FrCsBaSrF6 [F-43m] by DFT-PBEsol (remark: doubtful: the cell and its end members may not have kept one structure) => mixing energy relative to Fr2BaSrF6 and Cs2BaSrF6 in the Fm-3m structure 0.061 meV per atom